Within HSE06 hybrid DFT, the Nb_Si defect in 4H-SiC [#186] (4H polytype, charge 0, spin 1/2, on the quasi-cubic site of Si, about C1 symmetry, nucleus: Si with 4 C at 1.86 to 1.91 Å, 3.02 Å from the atom with the most spin) (remark: not fully relaxed; the isotropic part lacks core polarization) is found to have an A_iso(²⁹Si) of -41.9 MHz and an anisotropic ²⁹Si hyperfine constant b (A∥ = a + 2b) of -1.37 MHz.
Within PBEsol on HSE06 geometries, a Ga_Si-Ni_i pair in diamond cubic Si [#227] (charge 0, spin 1/2, about Cs symmetry, nucleus: Si with 4 Si at 2.34 to 2.36 Å, 4.51 Å from the atom with the most spin, mean of 2 alike) (remark: the isotropic part lacks core polarization) is found to have an A_iso(²⁹Si) of -9.99 MHz and an anisotropic ²⁹Si hyperfine constant b (A∥ = a + 2b) of -2.92 MHz.